Zn2Hg4TeSSe4 (Cm), 1 + 1 superlattice by MACE-MPA-0 (machine-learned potential) => formation energy -0.34 eV/atom
GeSiC (I-4m2, No. 119) by LDA (remark: doubtful: it includes the strain energy of another functional's geometry) => formation energy 0.35 eV/atom